With HSE06, we obtain for a neutral Cs-on-K antisite in ordered Cs1.5K0.5S in P-4m2 (simulation box of 24 atoms) a calculated widest band gap in the vicinity of the Fermi level of 2.848 eV and a calculated HOMO-LUMO gap of 2.848 eV.
Calculations on Ti3CoIr2Rh3Al3 in Imm2 with optB88-vdW yield a density of states N(E) averaged over approximately EF ± 0.4 eV of 0.455 states/eV per atom.
Calculations on CsTlO2 in R-3m with MACE-MPA-0+D3(BJ) (machine-learned potential) yield a mean atomic volume of 18.5 Å3/atom.
Calculations on the CsRbH2Cl4 (100) surface in I422 (film 14.3 angstroms in thickness) with r2SCAN yield a surface energy σ of 0.12 J m⁻².
With r2SCAN, we obtain for a Sb substitutional on Sn in Ca2SnGeTe4 in P2/m (1-in-4 replacement) a net spin magnetization integrated over the cell of 1 μ_B and a maximum local spin moment of 0.434 μ_B.
With HSE06, we obtain for a Hf substitutional on vanadium in 211 MAX phase vanadium aluminium carbide (1-in-16 replacement) a substitution energy of 0.52 eV.
With BEEF-vdW, we obtain for the (010) surface of Ag7Cu3 in Amm2 (7.9 Å film) a density of states N(E) averaged over approximately EF ± 0.2 eV of 0.257 states/eV per atom.
Calculations on a neutral Cd vacancy defect (site 2 of 2) in Cd2HgZn2S5 in Cm (relative to the pure elements, supercell of 30 atoms) with PBEsol yield a formation energy of 3.70 eV.
Calculations on a neutral Zn-on-S antisite in ordered ZnS0.25Se0.75 in P3m1 (simulation box of 32 atoms) with r2SCAN yield an average outward relaxation of the first-neighbor shell around the defect of 0.103 Å and a maximum host-atom displacement of 0.187 Å.
With PBEsol, we obtain for a Ru substitutional on Pt in FePt2Ni in P4/mmm (1-in-16 replacement) (remark: doubtful) a net spin magnetization integrated over the cell of 37.6 μ_B.
Calculations on a Ni substitutional on Fe in FePd6In in P4/mmm (1-in-4 replacement) with r2SCAN yield a lattice parameter a of 3.938 Å, a unit-cell edge length c of 7.809 Å, an avg. dopant–NN distance (12 neighbors) of 2.735 Å and a relative change in mean atomic volume of -0.300 %.
With r2SCAN, we obtain for the CuPbAsO4 (001) surface in P-1 (film 15.0 angstroms in thickness) an IP of 6.43 eV.